DFT results

Ag₂MgO₄ (space group #88), holes in the valence band
functional: r²SCAN + spin-orbit coupling
remark: The undoped crystal's own electrons and holes change the coefficient by 10 μV/K or more up to 10¹⁸ per cm³ at 900 K, and the second set's often at heavier doping and lower temperature too. Those values hang on the gap, and on giving electrons and holes the same relaxation time. r2SCAN usually makes a gap too narrow; The holes are so heavy that they may hop rather than move in bands, which the calculation assumes
S (600 K, doping 1e+18 cm⁻³): 868 μV K⁻¹
S (600 K, doping 1e+19 cm⁻³): 670 μV K⁻¹
S (600 K, doping 1e+20 cm⁻³): 472 μV K⁻¹
S (600 K, doping 1e+21 cm⁻³): 276 μV K⁻¹

Ba3Ag2Te4 (space group C2/m), electrons
functional: HSE06 + spin-orbit coupling
S (600 K, doping 1e+18 cm⁻³): -550 μV K⁻¹
S (600 K, doping 1e+19 cm⁻³): -353 μV K⁻¹
S (600 K, doping 1e+20 cm⁻³): -170 μV K⁻¹
S (600 K, doping 1e+21 cm⁻³): -49 μV K⁻¹